BaWF6 (space group C2/m)
functional: r2SCAN+U
n(Ba 5p) per atom summed over filled states: 6.0
VBM-referenced center of mass of the occupied Ba 5p partial DOS: -11.62 eV
n(W 5d) per atom summed over filled states: 3.3
VBM-referenced center of mass of the occupied W 5d partial DOS: -3.92 eV
n(F 2p) per atom summed over filled states: 5.6
VBM-referenced center of mass of the occupied F 2p partial DOS: -4.86 eV

Sm3CoAlS7 (space group P63)
functional: r²SCAN
splitting between the top valence band and the next same-spin band: 0.02 eV